Computed values

AlGa3C2O2 [Pm] by MACE-MPA-0 (machine-learned potential) (remark: doubtful: it includes the strain energy of another functional's geometry) => energy of formation -0.75 eV/atom
LaLuSc2Al4O12 [C2/m] by MACE-MPA-0 (machine-learned potential) => energy of formation -3.36 eV/atom
Ta2NbMo4 [Fmm2] by RPBE (remark: doubtful: it includes the strain energy of another functional's geometry) => energy of formation -0.06 eV/atom
CaMnSi [P4/nmm] by DFT (PBE) => energy of formation -0.37 eV/atom
ordered In0.75Ga0.25Se, two-dimensional crystal by PBE+D3(BJ) (remark: doubtful: it includes the strain energy of another functional's geometry) => energy of formation -0.43 eV/atom
ScGaN2 [C2/m] by r2SCAN meta-GGA (remark: doubtful: it includes the strain energy of another functional's geometry) => energy of formation -1.14 eV/atom
CaNi2Si2 [I4/mmm] by DFT-LDA => energy of formation -0.66 eV/atom
PdInSn2 [P-3m1] by DFT (PBEsol) => energy of formation -0.31 eV/atom